First-principles data

ωB97M-V//ωB97X-D3(BJ) predicts that the gas-phase dissociative ionization e⁻ + SnMe3 → SnMe2⁺ + CH3 + 2 e⁻ (remark: not checked against measurements) has a thermochemical reaction threshold ΔE(0 K) of 9.32 eV. B2GP-PLYP-D3(BJ)//ωB97X-D3(BJ) predicts that the gas-phase dissociative electron attachment e⁻ + Rh(NH2)(chd) → Rh(chd)⁻ + NH2 (chd: 1,3-cyclohexadiene) (remark: not checked against measurements; spin-contaminated) has a thermochemical reaction threshold ΔE(0 K) of 3.45 eV. ωB97M-V//ωB97X-D3(BJ) predicts that the MoF₂Cl₃ + F⁻ channel of DEA to gaseous MoF₃Cl₃ (remark: not checked against measurements) has a thermochemical reaction threshold ΔE(0 K) of -0.57 eV. ωB97M-V//ωB97X-D3(BJ) predicts that the electron-induced dipolar dissociation of gaseous FeOF into F⁻ and FeO⁺ (remark: not checked against measurements; a ground state's spin is unsure) has a thermochemical reaction threshold ΔE(0 K) of 10.24 eV.